Crystal, Symmetry, Case, Functional, Remark, Result
VSr3PO8, "R3m, rhombohedral", -, optB88-vdW, -, hole mass (harmonic mean over directions) 2.342 m_e
Fe7Mn, "I4/mmm, tetragonal", -, r²SCAN, doubtful, bulk modulus 158 GPa
GaMoTi, "I4mm, tetragonal", "Zn dopant on a Ga site, 1/9 substitution", r²SCAN, -, lattice constant a 3.297 Å; lattice constant c 8.542 Å; mean distance from the doped site to its 10 nearest neighbours 2.779 Å; change in volume per atom -0.137 %
Al4InSb5, "I-4, tetragonal", -, PBEsol, -, elastic constant C13 39.01 GPa; elastic constant C33 76.69 GPa; elastic constant C44 34.96 GPa; Poisson's ratio (Hill average) 0.275; Vickers hardness (empirical estimate) 4.112 GPa; longitudinal speed of sound in a polycrystal 4.378 km/s
(100)-oriented InBa2O3Cl surface, "P4/nmm, tetragonal", 8.4-Å-thick slab, HSE06, -, computed band gap 2.8 eV
(110)-oriented Zn3Ni2Pd2 surface, "R-3m, rhombohedral", 10.5-Å-thick slab, PBEsol+DMFT, -, computed band gap 0.0 eV
AlAg5, "Cmmm, orthorhombic", "neutral Ag vacancy defect (site 1 of 3), 36-site supercell, μ_Ag at the Ag-rich limit", MACE-MPA-0 (machine-learned potential), -, formation energy 0.6 eV
OsOF3, "Cmcm, orthorhombic", -, LDA, doubtful, density of states within about 0.2 eV of the Fermi level 0.144 states/eV per atom